Calculated properties

r2SCAN+rVV10//rev-vdW-DF2 gives the reaction Al(acac)(CH3)2* → Al(acac)(CH3)* + CH3* on Al-terminated RuAl(100) (acac: acetylacetonate) (remark: this method puts whole depositions too far uphill) a ΔrE for separately adsorbed species of 0.07 eV.
PBE0-D3(BJ)//ωB97X-D3(BJ) predicts that the gas-phase dissociation c-C4H3F5 → C4H3F4 (SMILES F[C]1CC(F)C1(F)F) + F (parent molecule: 1,1,2,2,3-pentafluorocyclobutane) (remark: not checked against measurements) has a bond strength (BDE, 0 K) of 4.90 eV.